Computed values

According to r²SCAN + SOC, conduction electrons in Cu2HgSiTeS3 (Cm, No. 8) (remark: The undoped crystal's own electrons and holes change the coefficient by 10 μV/K or more up to 10¹⁸ per cm³ at 600 K and up to 10¹⁹ at 900 K, and the second set's often at heavier doping and lower temperature too. Those values hang on the gap, and on giving electrons and holes the same relaxation time. r2SCAN usually makes a gap too narrow. HSE06 gives these bands a gap of 1.21 eV) has a highest power factor over relaxation time (with a coefficient of at least 100 microvolt per K, 600 K) of 11 ×10¹⁰ W/(m K² s) and a highest power factor over relaxation time (with a coefficient of at least 100 microvolt per K, 900 K) of 25 ×10¹⁰ W/(m K² s).

According to r²SCAN + SOC, electrons in Al2TeO6 (P42/mnm) has a highest power factor over relaxation time (300 K) of 2.7 ×10¹⁰ W/(m K² s), a highest power factor over relaxation time (600 K) of 7.2 ×10¹⁰ W/(m K² s) and a highest power factor over relaxation time (900 K) of 12 ×10¹⁰ W/(m K² s).

At the HSE06 + SOC level, conduction electrons in BeAlB (F-43m, No. 216) shows a highest power factor over relaxation time (300 K) of 7.9 ×10¹⁰ W/(m K² s), a highest power factor over relaxation time (600 K) of 21 ×10¹⁰ W/(m K² s) and a highest power factor over relaxation time (900 K) of 38 ×10¹⁰ W/(m K² s).

According to HSE06 + SOC, conduction electrons in MgZr(SO4)3 (R3c, No. 161) has a highest power factor over relaxation time (300 K) of 8.4 ×10¹⁰ W/(m K² s), a highest power factor over relaxation time (600 K) of 7.3 ×10¹⁰ W/(m K² s) and a highest power factor over relaxation time (900 K) of 6.4 ×10¹⁰ W/(m K² s).